When the (11-20) surface of Ga2Al2BAs5 (R3m) (5.8 Å film) is calculated with WC, the ionization potential is 4.64 eV. When monoclinic Hf1 Se3 Tl2(010) surface (P2$_{1}$/m, no. 11) (slab thickness = 5.9 Å) is calculated with DFT (LDA), the ionization potential is 5.36 eV. We ran rVV10 on a sheet of monoclinic Hf2 S2 Se4 Ti1 (C2/m, no. 12) (2 layers thick) and found that its ionization potential is 5.67 eV. We ran DFT-PBEsol on orthorhombic Pb3 Se5 Sn2(100) surface (Immm, no. 71) (slab thickness = 8.5 Å) and found that its ionization potential is 4.52 eV. When rhombohedral Al1 Ga4 P1 Sb4(11$\bar{2}$0) surface (R3m, no. 160) (slab thickness = 6.4 Å) is calculated with DFT-HSE06, the ionization potential is 5.19 eV. When triclinic Ca2 Cr1 N3(100) surface (P$\bar{1}$, no. 2) (slab thickness = 9.4 Å) is calculated with optB86b-vdW, the ionization potential is 2.81 eV. When the (10-11) surface of Zr2N2Se (P63/mmc) (9.2 Å film) is calculated with HISS, the ionization potential is 6.50 eV. We ran PBEsol+D3 on monoclinic Al1 Ga4 N3 P2(100) surface (C2, no. 5) (slab thickness = 3.8 Å) and found that its ionization potential is 4.76 eV. When monoclinic Ba2 Cd2 Cu2 S5(100) surface (C2/m, no. 12) (slab thickness = 6.6 Å) is calculated with optB88-vdW, the ionization potential is 3.54 eV. We ran r²SCAN+SOC on tetragonal Pb1 Se2 Sr1(110) surface (P4/mmm, no. 123) (slab thickness = 18.4 Å) and found that its ionization potential is 4.36 eV. When orthorhombic Al1 P3 Si1(001) surface (Pnma, no. 62) (slab thickness = 9.1 Å) is calculated with DFT-r2SCAN, the ionization potential is 5.36 eV. We ran DFT-r2SCAN on tetragonal Cl2 Cs2 F4 Pt1(100) surface (I4/mmm, no. 139) (slab thickness = 10.4 Å) and found that its ionization potential is 6.99 eV. When a (100) film of Ca1 Rb1 Sb1 (approximately 11 Å thick, with Sr on the outermost Ca sites) is calculated with HSEsol, the ionization potential is 3.19 eV. We ran DFT-PBEsol on trigonal Cs1 F6 Hg1 Na1(11$\bar{2}$0) surface (P312, no. 149) (slab thickness = 11.8 Å) and found that its ionization potential is 7.67 eV. We ran DFT-PBEsol on the (010) facet of orthorhombic scandium tantalate (ScTaO$_{4}$) (Pmn2$_{1}$, no. 31) (slab thickness = 12.6 Å) and found that its ionization potential is 7.01 eV. We ran HISS on rhombohedral Mg1 S4 Te1 Zn4(11$\bar{2}$0) surface (R3m, no. 160) (slab thickness = 3.9 Å) and found that its ionization potential is 6.90 eV. When a sheet of Cd1 Pb3 S1 Se3 is calculated with DFT-r2SCAN (remark: doubtful), the ionization potential is 4.76 eV. We ran DFT-r2SCAN on the (11$\bar{2}$0) facet of rhombohedral zinc metasilicate (ZnSiO$_{3}$) (R3m, no. 160) (slab thickness = 6.3 Å) and found that its ionization potential is 6.62 eV. When a sheet of Hf2 S1 Se3 is calculated with HISS, the ionization potential is 6.62 eV. When the (010) surface of KAsF6 (C2/m) (11.5 Å film) is calculated with DFT-PBEsol, the ionization potential is 9.50 eV. When the (10-11) surface of CaTiO3 (R-3) (17.4 Å film) is calculated with r²SCAN+rVV10, the ionization potential is 5.18 eV. We ran DFT-PBEsol on the (11$\bar{2}$0) facet of hexagonal sodium diselenide (NaSe) (P6$_{3}$/mmc, no. 194) (slab thickness = 7.0 Å) and found that its ionization potential is 4.17 eV. When the point defect Co$_\text{Mn}^{0}$ in a sheet of Co1 Mn2 O6 (periodic cell with 27 atoms) is calculated with HISS (remark: not the ground state), the ionization potential is 10.29 eV. We ran DFT-HSE06 on a (110) film of BaVS3 (about 11 Å thick, with O for the outermost S) (remark: doubtful) and found that its ionization potential is 4.23 eV. We ran DFT-r2SCAN on the (11-20) surface of NaBC (P63/mmc) (4.2 Å film) and found that its ionization potential is 3.34 eV. When a sheet of monoclinic Mo3 Re2 S10 (Cm, no. 8) (1L) is calculated with DFT-r2SCAN, the ionization potential is 4.60 eV. We ran r²SCAN+rVV10 on monoclinic Cl1 O2 Sb1 Sr1(010) surface (P2$_{1}$/m, no. 11) (slab thickness = 8.3 Å) and found that its ionization potential is 5.60 eV. We ran HSE12s on the (001) facet of tetragonal lithium scandium tetrafluoride (LiScF$_{4}$) (I4$_{1}$/a, no. 88) (slab thickness = 5.0 Å) and found that its ionization potential is 11.31 eV. We ran DFT-PBEsol on a (001) film of Mg1 O2 Zn1 (~12 Å thick ({110} of the parent cubic lattice), outermost Zn replaced by Cd) and found that its ionization potential is 4.50 eV. When trigonal Cd2 S2 Te1 Zn1(11$\bar{2}$0) surface (P3m1, no. 156) (slab thickness = 8.3 Å) is calculated with vdW-DF2, the ionization potential is 5.72 eV. When the point defect As$_\text{P}$ in a sheet of Al1 Na1 P2 Se6 (As doping level: 25%) is calculated with DFT-PBEsol, the ionization potential is 6.07 eV. We ran DFT (LDA) on the (100) facet of orthorhombic strontium zinc oxide (SrZnO$_{2}$) (Pnma, no. 62) (slab thickness = 14.5 Å) and found that its ionization potential is 4.88 eV.